DFT results

1. CoNi2 (C2/c): DFT-PBEsol lowest optical phonon frequency at Γ (imaginary shown as negative) 145.6 cm⁻¹
2. ScTiNi (P-62m), Nb_Sc defect, substitution level 1/9: DFT-PBEsol mean density of states in a window of roughly ±0.4 eV centred on EF 0.983 states/eV per atom
3. YFeSi (P4/nmm), Zr substituting for Y, 1 in 8: OFR2 mean density of states in a window of roughly ±0.4 eV centred on EF 0.829 states/eV per atom
4. W2TiMoTe8 (P-6m2), neutral Te vacancy (site 4 of 4), 36-atom cell, from the pure elements: rev-vdW-DF2 (remark: doubtful: it includes the strain energy of another functional's geometry) defect formation energy 0.3 eV
5. FeCo7Pd4 (P3m1): DFT-PBEsol mean density of states in a window of roughly ±0.4 eV centred on EF 1.058 states/eV per atom, spin polarization around the Fermi energy -54.98 %, highest spin magnetic moment among all atomic sites 2.516 Bohr magnetons
6. TiGeSe6 (P-1), vanadium substituting for Ti, substitution level 1/4: r2SCAN+D3(BJ) cell length a 3.564 Å, cell length b 6.867 Å, lattice constant c 16.07 Å, mean dopant-site bond length (CN = 8) 2.581 Å, volume change per atom -0.351 %
7. TbIr3B2 (P6/mmm), Ga_B defect, substitution level 1/12: DFT (r2SCAN) (remark: doubtful: it includes the strain energy of another functional's geometry) substitution energy 0.1 eV
8. (10-10) Ba5Ca surface (P-62m), t_film = 6.4 Å: DFT (r2SCAN) (remark: doubtful: the cells may differ in a second way, such as a distortion that only some of them made, so their differences needn't come from the stated change) mean density of states in a window of roughly ±0.2 eV centred on EF 1.829 states/eV per atom